Simulation summary

formula & space group & theory & result \\
\hline
Fe$_{2}$CuS$_{3}$Br & Cm & r2SCAN meta-GGA & volume 21.1 A^3/atom \\
In$_{4}$PtTe$_{2}$ & I4/mcm & r2SCAN meta-GGA & total magnetic moment per atom 0.00 Bohr magnetons per atom \\